Calculations on a surface Al atom (bonded to 5 O; 1.5 Å below the adsorbate-free surface's top heavy atom) beside reacted CF2 (split into CF (on Al and O) and F (on Al)) on clean (0001) face of Al2O3 in the alpha phase (surface coverage 0.73 nm⁻²) with r2SCAN on r2SCAN+rVV10 geometries (remark: other products may be lower) yield a ground-state partial charge on Al from Bader analysis of 2.50 e and a Bader charge on Al in the core-hole state, including the charge of the hole of 2.96 e.
With r2SCAN on r2SCAN+rVV10 geometries, we obtain for a surface Al atom (bonded to 3 N, and to N of the adsorbate; level with the adsorbate-free surface's top heavy atom; one of 2 alike) beside reacted SiH(NMe2)3 (split into C4H13N2Si (on Al and N) and C2H6N (on Al)) on clean AlN(10-10) (surface coverage 1.08 nm⁻²) (remark: other products may be lower) a ground-state partial charge on Al from Bader analysis of 2.39 e, a Bader charge on Al in the core-hole state, including the charge of the hole of 2.68 e and a spread of the Al 2p3/2 initial-state shifts across like atoms (highest minus lowest) of 0.28 eV.